Relaxed structures from a DFT study of these cases:
- C on O's site with added H near the interface of amorphous Al2O3 on amorphous InGa3Zn2O8
- C on O's site near the interface of amorphous Al2O3 on amorphous InGa3Zn2O8

They can include metastable forms and reference structures, such as a clean host or a free molecule. Learned potentials proposed many of the starting structures, and made any amorphous part.

A periodic cell (Al52CGa30In10O157Zn20, charge +3, net moment 1 μB), relaxed in r2SCAN:
270
Lattice="11 0 0 0 11 0 0 0 25.3497" pbc="T T T"
Ga 8.26 3.915 0.243
O 7.769 9.375 0.217
O 0.234 9.904 0.265
In 2.455 3.917 0.437
Zn 7.361 0.298 0.632
O 5.502 7.177 0.621
Zn 3.548 0.71 0.729
Ga 9.52 9.118 0.896
Ga 5.479 5.229 0.976
Ga 3.426 7.349 0.98
O 8.887 5.485 1.099
O 5.764 3.219 1.198
O 3.626 5.472 1.159
In 10.936 6.209 1.239
O 1.49 7.731 1.176
O 8.993 2.85 1.563
O 0.358 0.993 1.747
O 2.962 2.325 1.704
Zn 10.932 2.87 1.698
O 3.283 10.116 1.76
Zn 1.435 9.689 1.857
O 8.966 10.56 2.108
O 6.252 0.409 2.253
O 0.748 4.487 2.332
O 9.835 7.819 2.298
Ga 6.065 2.174 2.646
Zn 8.246 6.459 2.691
O 6.007 5.543 2.789
O 3.935 7.813 2.783
O 7.215 8.035 3.043
Ga 10.274 0.388 3.124
Zn 8.764 3.8 3.185
Ga 5.611 7.303 3.397
Ga 2.866 2.046 3.483
Ga 3.909 9.882 3.453
In 7.327 10.039 3.46
O 0.39 9.855 3.574
O 4.67 2.641 3.898
O 7.35 2.627 3.883
O 0.914 6.751 3.899
Ga 10.678 8.107 3.921
Zn 4.815 4.682 4.003
Ga 1.236 4.842 4.072
O 3.022 0.4 4.21
O 10.085 1.905 4.218
O 8.805 5.352 4.239
Zn 2.768 7.154 4.324
O 5.48 9.694 4.421
O 1.768 2.938 4.631
O 3.08 5.231 4.688
O 8.717 10.766 4.902
O 3.017 8.923 5.019
Zn 1.627 10.329 5.007
Ga 8.371 1.634 5.086
O 5.201 7.112 5.237
Ga 5.47 2.521 5.597
O 10.061 8.153 5.626
O 5.949 4.294 5.723
Zn 10.91 2.818 5.836
O 0.537 4.734 5.833
O 6.669 1.183 5.901
Ga 4.667 8.801 5.939
In 8.027 5.015 6.146
O 8.875 2.918 6.434
In 2.483 3.998 6.493
Zn 10.894 6.497 6.498
Zn 5.013 5.823 6.688
In 9.27 9.729 6.703
O 1.172 10.669 6.796
O 4.069 2.381 6.869
O 4.578 10.479 6.98
O 1.461 7.45 7.131
Zn 2.589 0.931 7.187
Ga 6.368 10.923 7.177
O 7.288 9.354 7.336
O 1.269 2.48 7.512
O 9.419 5.784 7.46
O 6.685 5.907 7.709
O 4.557 8.053 7.747
Ga 1.139 9.111 7.753
O 3.501 5.216 7.851
O 9.49 0.428 8.016
Zn 2.88 7.08 8.34
In 8.486 2.217 8.408
O 10.427 9.094 8.539
O 6.439 1.226 8.574
Ga 4.761 2.06 8.644
Ga 4.189 9.784 8.707
In 6.505 7.852 8.79
O 3.514 0.785 9.054
O 2.421 9.348 9.077
Ga 6.365 4.878 9.247
Zn 9.58 5.068 9.191
Ga 0.875 2.656 9.314
O 4.988 3.611 9.521
O 7.842 3.897 9.534
O 10.162 3.17 9.609
Ga 3.585 4.822 9.831
O 5.679 9.642 9.807
Ga 10.004 10.909 9.755
O 8.169 7.346 9.943
Ga 9.904 7.917 9.891
O 5.397 6.262 9.973
O 1.907 3.948 10.091
O 10.727 6.329 10.199
O 2.821 6.679 10.23
Zn 2.303 10.876 10.305
Zn 6.746 0.221 10.368
O 0.641 0.919 10.398
O 8.571 0.978 10.452
O 10.008 9.484 11.016
In 1.339 5.649 11.341
In 8.928 2.811 11.456
Ga 4.365 6.79 11.601
Zn 7.79 6.531 11.681
O 5.802 1.012 11.837
O 3.702 5.041 11.78
O 3.157 10.11 11.794
O 8.327 4.7 12.15
O 6.024 7.214 12.301
Ga 0.955 1.239 12.375
Zn 4.859 10.469 12.428
O 10.605 2.484 12.721
C 2.414 2.5 12.837
Ga 9.844 9.092 12.808
O 3.648 2.361 12.866
O 3.37 7.565 13.003
O 8.421 7.936 13.025
O 0.512 8.186 13.042
Ga 2.209 9.069 12.956
O 0.214 5.496 13.1
O 1.873 3.581 13.294
Ga 6.229 1.883 13.365
Zn 4.304 4.266 13.379
O 8.099 1.849 13.467
O 1.049 10.763 13.467
O 6.148 3.698 13.598
Ga 6.673 8.219 13.671
Al 10.984 3.885 13.821
Al 7.803 4.347 13.781
O 6.146 10.004 13.85
Al 0.456 6.843 14.212
O 9.479 10.121 14.306
O 9.343 4.033 14.622
Ga 9.121 0.936 14.731
O 7.354 5.759 14.764
O 2.828 9.237 14.759
O 4.101 5.621 14.94
Al 3.552 7.512 14.908
O 5.424 1.423 15.058
O 1.909 6.618 15.125
O 5.594 7.611 15.143
Al 1.625 10.46 15.181
O 10.144 7.24 15.309
Al 6.146 10.847 15.428
O 0.722 4.09 15.525
O 3.105 3.31 15.623
Al 5.733 5.774 15.634
Al 2.471 4.996 15.688
Al 9.732 8.998 15.731
O 10.398 1.885 15.762
Al 8.601 6.493 15.832
O 2.105 0.937 15.915
O 7.814 0.261 15.983
Al 1.446 2.509 15.98
O 8.109 8.267 16.06
O 0.317 9.702 16.126
Al 4.647 2.661 16.162
Al 9.623 3.483 16.36
O 5.704 4.098 16.466
O 5.455 9.743 16.592
Al 6.458 8.221 16.741
O 8.852 5.11 16.938
O 7.984 2.767 16.966
O 3.778 7.644 16.95
O 6.611 6.369 17.166
Al 7.205 4.317 17.39
O 2.384 5.207 17.464
O 2.654 10.171 17.485
Al 7.846 1.118 17.562
O 4.247 1.82 17.643
Al 4.08 9.265 17.594
O 1.481 2.536 17.8
Al 0.911 9.585 17.828
Al 2.588 0.956 17.937
O 10.284 3.448 18.137
Al 2.645 6.843 18.065
O 1.286 7.917 18.229
O 6.446 0.504 18.397
Al 1.126 4.307 18.414
O 10.145 9.098 18.365
O 9.31 0.821 18.497
O 6.746 8.49 18.481
O 0.824 0.223 18.61
Al 10.848 1.792 18.602
O 0.061 5.709 18.611
Al 7.171 6.78 18.937
Al 9.404 5.025 18.956
Al 10.652 7.426 19.024
O 7.443 4.694 19.093
O 8.909 6.806 19.067
Al 5.065 1.462 19.236
O 4.511 9.293 19.367
Al 9.442 10.298 19.448
Al 6.34 9.933 19.569
O 3.278 0.866 19.667
O 3.398 6.713 19.66
O 1.874 4.222 20.069
O 5.889 6.351 20.078
O 5.946 2.76 20.177
O 0.433 1.926 20.281
O 7.95 10.203 20.282
Al 0.978 0.173 20.518
Al 6.099 4.583 20.534
Al 4.809 7.736 20.502
O 5.511 0.307 20.623
O 2.036 9.716 20.58
O 9.773 4.67 20.669
O 0.099 7.454 20.737
Al 3.731 10.421 20.729
Al 2.933 5.466 20.814
O 10.418 10.398 20.863
O 6.194 8.743 21.182
Al 1.319 3.016 21.276
O 4.345 4.534 21.353
Al 1.652 8.154 21.532
Al 6.567 1.625 21.569
Al 0.037 5.785 21.578
O 3.603 8.249 21.772
O 1.817 6.274 21.907
Al 7.56 9.6 21.91
O 8.245 2.334 21.954
O 7.159 4.851 22.01
Al 8.823 4.184 22.094
O 1.014 0.434 22.31
O 2.69 2.44 22.268
O 0.46 4.023 22.397
O 3.853 10.895 22.535
Al 10.596 10.225 22.65
O 6.951 0.098 22.747
Al 4.137 3.366 22.674
O 9.048 9.064 22.738
O 9.754 5.95 22.826
O 5.603 2.406 22.862
O 0.793 8.844 23.035
Al 2.474 0.839 23.092
O 4.987 6.404 23.24
Al 6.546 5.767 23.408
Al 4.186 7.908 23.406
Al 9.243 7.46 23.543
Al 5.334 10.814 23.538
Al 8.7 1.742 23.578
O 9.982 0.549 23.931
O 9.269 3.581 23.899
O 7.546 7.131 23.965
O 5.426 9.104 24
Al 0.037 3.993 24.073
O 4.04 3.482 24.436
O 2.898 8.028 24.594
O 2.119 0.563 24.75
Al 5.69 2.588 24.771
O 6.63 4.609 24.798
Al 1.069 8.396 24.772
O 7.502 1.951 24.873
O 5.15 0.828 24.968
O 0.899 5.201 24.994
O 10.265 7.715 24.977
Al 6.574 8.202 25.026
O 0.551 2.628 25.073
Al 0.412 0.768 25.258

A periodic cell (Al52CGa30In10O157Zn20, charge +2), relaxed in r2SCAN:
270
Lattice="11 0 0 0 11 0 0 0 25.3497" pbc="T T T"
O 7.844 9.373 0.219
Ga 8.326 3.914 0.253
O 0.284 9.921 0.289
In 2.506 3.92 0.43
Zn 7.451 0.292 0.618
Zn 3.6 0.705 0.701
O 5.587 7.2 0.678
Ga 5.533 5.242 0.937
Ga 9.579 9.117 0.917
Ga 3.458 7.362 0.979
O 8.952 5.49 1.096
O 5.806 3.208 1.197
O 3.681 5.483 1.156
In 10.995 6.214 1.239
O 1.532 7.746 1.186
O 9.007 2.851 1.606
O 3.008 2.323 1.686
Zn 10.947 2.892 1.711
O 3.313 10.119 1.733
O 0.391 1.014 1.766
Zn 1.466 9.709 1.896
O 8.998 10.562 2.128
O 6.267 0.361 2.179
O 0.8 4.494 2.323
O 9.883 7.813 2.316
Ga 6.061 2.109 2.609
Zn 8.315 6.449 2.706
O 6.038 5.529 2.764
O 3.967 7.845 2.759
Ga 10.314 0.383 3.135
O 7.265 8.031 3.061
Zn 8.693 3.737 3.241
Ga 5.646 7.298 3.309
Ga 3.901 9.904 3.444
In 7.317 10.039 3.449
Ga 2.842 2.036 3.462
O 0.413 9.856 3.607
O 7.319 2.482 3.908
O 4.675 2.569 3.865
Zn 4.799 4.596 3.859
O 0.987 6.752 3.853
Ga 10.74 8.094 3.939
O 2.912 0.375 4.14
Ga 1.297 4.858 4.065
O 10.072 1.861 4.265
O 8.766 5.303 4.251
Zn 2.832 7.164 4.277
O 5.457 9.831 4.432
O 1.78 2.984 4.588
O 3.152 5.241 4.661
O 8.671 10.708 4.935
O 2.991 8.927 5.019
O 5.221 7.259 5.149
Zn 1.647 10.359 5.118
Ga 8.377 1.571 5.16
Ga 5.518 2.506 5.555
O 5.959 4.303 5.583
O 10.118 8.054 5.635
Zn 10.794 2.953 5.801
O 0.585 4.767 5.826
Ga 4.633 8.874 5.956
O 6.722 1.235 6.104
In 7.883 5.055 6.149
O 8.829 2.937 6.436
Zn 4.883 5.875 6.372
In 2.515 3.921 6.5
Zn 10.853 6.408 6.612
In 9.206 9.611 6.679
O 4.099 2.445 6.763
O 0.821 10.323 6.802
O 4.562 10.476 7.02
O 7.176 9.242 7.294
Ga 6.347 10.862 7.267
O 1.043 2.546 7.427
O 9.248 5.826 7.442
O 6.389 6.02 7.628
O 1.438 7.085 7.566
O 3.741 5.103 7.731
Zn 1.631 0.722 7.781
O 4.284 8.088 7.767
Ga 1.035 8.798 7.883
O 9.056 0.335 8.006
In 8.122 2.245 8.368
O 10.241 8.873 8.413
Ga 4.51 1.941 8.48
O 6.196 1.152 8.662
Zn 3.018 6.707 8.714
In 6.228 7.844 8.75
Ga 3.952 9.795 8.705
Ga 5.506 4.845 8.911
O 3.221 0.748 8.995
O 7.173 3.974 9.097
Ga 0.437 2.823 9.173
Zn 8.774 5.189 9.171
O 2.176 9.426 9.19
O 9.712 3.292 9.467
O 0.42 0.929 9.676
O 4.55 3.324 9.678
Ga 9.738 10.956 9.716
Ga 9.555 7.883 9.783
O 5.472 9.654 9.812
O 1.666 4.036 9.855
O 4.914 6.34 9.913
O 7.853 7.211 9.86
O 10.154 6.244 10.315
Zn 2.037 0.029 10.454
Zn 6.457 0.278 10.456
O 8.339 1.047 10.465
O 2.329 6.936 10.753
O 9.632 9.429 10.829
Ga 3.183 3.36 10.904
In 0.827 5.473 11.145
In 9.056 2.712 11.508
Ga 4.419 6.442 11.706
Zn 7.881 6.433 11.663
O 2.999 9.989 11.739
O 5.511 0.994 12.001
Ga 2.245 8.338 11.988
O 10.979 3.254 12.06
O 8.296 4.571 12.109
O 3.681 4.745 12.075
O 10.698 0.062 12.317
Ga 1.596 2.125 12.257
O 6.101 6.87 12.395
Zn 4.655 10.319 12.575
Ga 9.861 9.233 12.719
C 0.834 0.361 12.789
O 8.472 7.969 12.931
O 0.567 8.229 12.896
O 3.632 7.612 13.015
O 0.524 5.513 13.206
O 8.262 1.696 13.41
Ga 6.373 1.804 13.377
Ga 6.733 8.132 13.595
O 6.216 3.611 13.65
Zn 4.331 4.169 13.757
Al 7.862 4.339 13.785
O 6.189 9.947 13.776
O 1.337 10.73 13.756
Al 0.103 3.929 13.866
O 1.378 2.68 13.981
Al 0.614 6.957 14.176
O 9.603 10.04 14.429
O 9.437 3.925 14.56
Ga 9.258 0.855 14.8
O 7.487 5.748 14.784
Al 3.725 7.505 14.863
O 4.234 5.71 15.008
O 5.51 1.388 15.056
O 2.055 6.743 15.121
O 3.357 9.298 15.149
O 5.786 7.638 15.167
O 10.281 7.231 15.27
O 3.328 3.427 15.444
Al 1.968 10.38 15.381
Al 6.286 10.815 15.357
O 0.789 4.236 15.719
Al 5.868 5.837 15.706
O 10.485 1.852 15.822
Al 1.529 2.491 15.755
Al 2.518 5.096 15.771
Al 8.74 6.506 15.844
Al 9.937 8.955 15.822
O 7.892 0.286 15.976
O 2.334 0.957 16
Al 4.792 2.689 16.172
O 8.301 8.248 16.16
O 0.568 9.611 16.165
Al 9.769 3.491 16.374
O 5.839 4.133 16.468
O 5.684 9.77 16.595
Al 6.643 8.249 16.823
O 8.983 5.106 16.912
Al 4.042 9.286 16.871
O 8.088 2.779 16.962
O 3.992 7.556 16.971
O 6.757 6.389 17.208
Al 7.341 4.333 17.403
O 2.567 5.243 17.524
Al 7.93 1.136 17.567
O 2.787 10.176 17.567
O 4.355 1.92 17.657
O 1.578 2.564 17.715
Al 2.699 1.02 17.918
Al 1.064 9.572 17.914
Al 2.85 6.886 18.137
O 10.354 3.438 18.168
O 1.435 7.895 18.268
O 6.531 0.547 18.407
Al 1.253 4.301 18.37
O 10.274 9.085 18.353
O 9.407 0.794 18.469
O 6.918 8.513 18.548
O 0.931 0.234 18.603
Al 10.956 1.79 18.554
O 0.176 5.692 18.601
Al 9.527 5.01 18.974
Al 7.304 6.798 18.99
Al 10.787 7.4 19.031
O 7.567 4.71 19.106
O 9.045 6.797 19.082
Al 5.164 1.501 19.245
Al 9.509 10.278 19.435
O 4.655 9.308 19.51
Al 6.389 9.956 19.573
O 3.388 0.91 19.653
O 3.521 6.72 19.733
O 1.972 4.223 20.066
O 6.003 6.38 20.107
O 6.031 2.816 20.18
O 0.525 1.932 20.252
O 8.021 10.216 20.289
Al 1.048 0.182 20.508
Al 6.186 4.618 20.549
Al 4.912 7.795 20.538
O 2.112 9.728 20.578
O 5.635 0.378 20.655
O 9.869 4.682 20.693
O 0.208 7.453 20.748
Al 3.817 10.437 20.674
Al 3.016 5.469 20.843
O 10.494 10.392 20.847
Al 1.398 3.019 21.262
O 6.312 8.714 21.322
O 4.438 4.562 21.391
Al 6.646 1.665 21.562
Al 0.126 5.786 21.599
Al 1.759 8.155 21.551
O 3.658 8.208 21.827
O 8.326 2.351 21.95
O 1.889 6.251 21.942
Al 7.663 9.626 21.926
O 7.249 4.869 22.029
Al 8.907 4.187 22.106
O 1.077 0.449 22.298
O 2.771 2.441 22.263
O 0.53 3.997 22.407
O 3.93 10.891 22.508
Al 10.679 10.229 22.64
Al 4.211 3.374 22.68
O 7.069 0.129 22.79
O 9.845 5.956 22.85
O 9.147 9.075 22.75
O 5.69 2.437 22.869
O 0.878 8.86 23.048
Al 2.55 0.831 23.072
Al 6.63 5.776 23.423
O 5.06 6.399 23.358
Al 4.258 7.911 23.439
Al 5.412 10.813 23.514
Al 8.735 1.714 23.568
Al 9.32 7.469 23.553
O 10.048 0.556 23.931
O 9.325 3.582 23.913
O 7.629 7.135 23.988
O 5.479 9.121 24.045
Al 0.092 3.995 24.076
O 4.102 3.493 24.441
O 2.957 8.041 24.615
O 2.162 0.575 24.731
Al 5.748 2.586 24.77
O 6.7 4.612 24.813
Al 1.129 8.419 24.787
O 5.188 0.841 24.933
O 7.566 1.955 24.887
O 0.961 5.205 24.99
O 10.335 7.728 24.99
Al 6.64 8.205 25.035
O 0.591 2.639 25.1
Al 0.463 0.783 25.263

A periodic cell (Al52CGa30In10O157Zn20, charge +2), relaxed in r2SCAN:
270
Lattice="11 0 0 0 11 0 0 0 25.3497" pbc="T T T"
Ga 8.284 3.95 0.228
O 7.85 9.413 0.199
O 0.265 9.926 0.291
In 2.481 3.91 0.42
O 5.476 7.161 0.381
Zn 7.519 0.354 0.686
Zn 3.583 0.703 0.717
Ga 5.505 5.264 0.925
Ga 9.564 9.13 0.926
Ga 3.421 7.35 0.96
O 3.648 5.476 1.136
O 8.883 5.537 1.065
O 5.837 3.276 1.185
O 1.515 7.752 1.168
In 10.961 6.22 1.264
O 8.996 2.9 1.581
O 3 2.33 1.683
Zn 10.929 2.883 1.733
O 3.279 10.117 1.735
O 0.357 1.006 1.785
Zn 1.427 9.725 1.915
O 8.975 10.595 2.114
O 6.262 0.413 2.193
O 0.757 4.496 2.337
O 9.849 7.83 2.321
Ga 6.062 2.167 2.612
O 5.997 5.612 2.733
Zn 8.251 6.472 2.704
O 3.96 7.831 2.719
O 7.192 8.087 2.917
Ga 10.274 0.388 3.185
Zn 8.722 3.785 3.233
Ga 5.618 7.359 3.391
Ga 2.835 2.048 3.465
Ga 3.858 9.906 3.45
In 7.281 10.069 3.464
O 0.384 9.86 3.625
O 4.658 2.608 3.844
O 0.927 6.747 3.836
O 7.334 2.562 3.873
Zn 4.787 4.642 3.86
Ga 10.697 8.103 3.961
O 2.89 0.383 4.148
Ga 1.268 4.844 4.084
Zn 2.776 7.164 4.22
O 10.049 1.915 4.266
O 8.709 5.351 4.259
O 5.421 9.749 4.408
O 1.777 2.988 4.593
O 3.119 5.266 4.64
O 8.707 10.739 4.876
O 2.948 8.918 4.983
Ga 8.329 1.601 5.137
O 5.196 7.241 5.19
Zn 1.629 10.38 5.161
Ga 5.454 2.516 5.56
O 5.91 4.309 5.586
O 10.027 8.04 5.637
O 0.532 4.747 5.829
O 6.619 1.148 5.903
Zn 10.74 2.93 5.876
Ga 4.554 8.844 5.989
In 7.841 5.039 6.174
Zn 4.783 5.854 6.398
O 8.751 2.916 6.46
In 2.452 3.875 6.537
Zn 10.79 6.396 6.605
In 9.188 9.636 6.671
O 4.068 2.442 6.781
O 0.715 10.298 6.795
O 4.485 10.465 7.019
O 7.13 9.234 7.179
Ga 6.289 10.853 7.165
O 1.006 2.508 7.46
O 9.215 5.789 7.471
O 6.345 6.021 7.607
O 1.326 7.108 7.561
O 3.627 5.116 7.744
O 4.224 8.059 7.765
Zn 1.551 0.604 7.939
Ga 0.961 8.812 7.947
O 8.96 0.32 7.98
In 8.125 2.236 8.441
O 6.201 1.148 8.545
Ga 4.492 1.898 8.489
O 10.158 8.972 8.538
Zn 2.921 6.727 8.708
In 6.237 7.837 8.7
Ga 3.886 9.795 8.734
Ga 5.564 4.873 8.924
O 3.186 0.772 9.077
O 7.219 4.012 9.078
Ga 0.429 2.715 9.236
Zn 8.872 5.127 9.224
O 2.126 9.477 9.18
O 0.333 0.852 9.595
O 9.718 3.24 9.557
O 4.632 3.351 9.619
O 5.492 9.579 9.691
Ga 9.737 10.878 9.662
O 4.918 6.328 9.94
Ga 9.555 7.924 9.934
O 1.71 3.851 9.987
O 7.825 7.36 9.953
Zn 6.6 0.03 10.25
O 10.093 6.238 10.411
O 8.297 0.95 10.466
O 2.112 6.941 10.63
Zn 2.163 0.399 10.832
Ga 3.317 3.567 10.843
O 9.844 9.489 10.992
O 5.099 0.913 11.184
In 0.779 5.384 11.218
In 9.088 2.575 11.668
Zn 7.913 6.33 11.679
Ga 4.515 6.48 11.746
O 3.006 9.929 11.761
Ga 2.183 8.309 11.863
O 10.97 3.492 12.076
O 8.199 4.468 12.131
O 3.533 4.913 12.067
C 4.979 1.645 12.171
O 3.934 2.406 12.296
Ga 0.92 1.694 12.423
O 6.168 6.882 12.418
O 10.189 1.028 12.826
Ga 9.907 9.174 12.82
O 3.64 7.621 12.972
O 8.524 7.927 12.971
O 0.648 8.329 13.002
Zn 4.294 9.708 13.14
O 0.713 5.603 13.3
Ga 6.799 8.142 13.605
Ga 6.199 2.032 13.662
O 8.024 2.163 13.672
Zn 4.095 4.139 13.748
Al 7.889 4.173 13.843
O 6.164 9.957 13.781
O 6.042 3.854 13.899
Al 0.196 4.02 13.892
O 1.328 2.62 13.963
Al 0.751 7.043 14.261
O 9.753 10.024 14.448
Ga 9.439 0.942 14.588
O 9.557 4.032 14.612
O 7.573 5.681 14.804
O 3.378 9.318 14.855
Al 3.791 7.539 15.043
O 4.212 5.72 15.092
O 5.818 7.583 15.149
O 5.481 1.375 15.26
O 2.115 6.829 15.303
O 10.371 7.241 15.312
Al 6.316 10.799 15.398
O 3.297 3.419 15.507
Al 5.923 5.704 15.607
Al 1.503 2.471 15.739
O 0.874 4.263 15.758
Al 8.84 6.459 15.796
Al 2.257 10.253 15.754
O 7.969 0.297 15.863
O 10.543 1.877 15.895
Al 2.551 5.121 15.857
Al 10.005 8.953 15.86
O 2.34 0.946 15.979
O 8.351 8.209 16.14
O 0.684 9.562 16.2
Al 4.751 2.713 16.273
Al 9.802 3.506 16.384
O 5.822 4.105 16.579
O 5.691 9.709 16.598
Al 6.679 8.174 16.755
O 8.127 2.794 16.94
O 9.027 5.123 16.965
O 4.018 7.658 17.09
O 6.755 6.341 17.2
Al 7.368 4.338 17.407
Al 7.971 1.12 17.469
O 2.873 10.135 17.482
O 2.621 5.239 17.62
O 1.599 2.554 17.737
Al 4.366 9.272 17.681
O 4.325 1.918 17.75
Al 2.702 1.047 17.968
Al 1.091 9.522 17.98
O 10.39 3.447 18.187
Al 2.918 6.866 18.239
O 10.304 9.064 18.345
O 6.576 0.536 18.382
O 9.434 0.771 18.423
Al 1.249 4.294 18.376
O 1.497 7.877 18.387
Al 10.971 1.779 18.494
O 6.894 8.491 18.508
O 0.989 0.219 18.569
O 0.187 5.698 18.612
Al 7.311 6.787 18.95
Al 9.538 5.003 18.977
O 7.61 4.651 19.119
O 9.044 6.797 19.116
Al 10.788 7.379 19.06
Al 5.189 1.438 19.273
O 4.67 9.398 19.402
Al 9.537 10.284 19.41
Al 6.447 9.915 19.609
O 3.392 0.824 19.707
O 3.608 6.72 19.862
O 1.949 4.225 20.096
O 6.09 6.317 20.124
O 0.525 1.919 20.221
O 6.047 2.772 20.191
O 8.07 10.198 20.287
Al 1.075 0.194 20.486
Al 6.256 4.557 20.515
O 2.065 9.693 20.509
O 5.696 0.334 20.673
O 9.892 4.681 20.707
O 0.19 7.44 20.782
Al 3.797 10.311 20.76
O 10.516 10.401 20.825
Al 3.02 5.422 20.876
Al 5.05 7.518 20.955
Al 1.357 3.01 21.265
O 6.342 8.757 21.26
O 4.457 4.515 21.4
Al 6.686 1.652 21.544
Al 1.735 8.167 21.538
Al 0.138 5.783 21.622
O 3.673 8.472 21.807
O 8.341 2.36 21.943
Al 7.699 9.65 21.932
O 7.254 4.846 22.029
O 1.93 6.291 21.96
Al 8.92 4.193 22.116
O 1.093 0.438 22.278
O 2.736 2.441 22.264
O 0.541 4.014 22.432
O 3.943 10.956 22.538
Al 10.69 10.244 22.623
Al 4.211 3.305 22.65
O 9.169 9.084 22.745
O 7.14 0.158 22.808
O 5.168 6.716 22.768
O 5.675 2.347 22.867
O 9.841 5.96 22.861
O 0.878 8.874 23.044
Al 2.535 0.846 23.088
Al 6.595 5.848 23.332
Al 4.253 8.093 23.442
Al 5.444 10.951 23.521
Al 8.711 1.698 23.561
Al 9.319 7.478 23.55
O 10.053 0.57 23.92
O 9.313 3.594 23.914
O 7.6 7.186 23.935
O 5.502 9.236 24.034
Al 0.072 4.002 24.097
O 4.101 3.532 24.402
O 2.941 8.031 24.584
O 2.142 0.576 24.74
O 6.617 4.675 24.726
Al 5.738 2.63 24.775
Al 1.101 8.425 24.786
O 7.552 1.992 24.886
O 5.17 0.902 24.974
O 0.933 5.216 25.01
O 10.318 7.734 24.991
Al 6.647 8.27 25.007
O 0.588 2.644 25.109
Al 0.445 0.787 25.281
